{"compound": "orthorhombic CaH2(011) covered by hexagonal La(0001)", "method": "r2SCAN+rVV10 with HSE06 band edges", "remark": "this method failed a lab check: a barrier's change between two metals on one substrate", "Schottky barrier height for electrons [eV]": 1.03, "Schottky barrier height for holes [eV]": 3.10}
{"compound": "tetragonal InGaAs2(100) [zincblende (110)]/cubic Cu2O(110) heterointerface", "method": "r2SCAN+rVV10 with HSE06 band edges", "E_v(InGaAs2) - E_v(Cu2O) [eV]": 0.449, "E_c(InGaAs2) - E_c(Cu2O) [eV]": -0.944}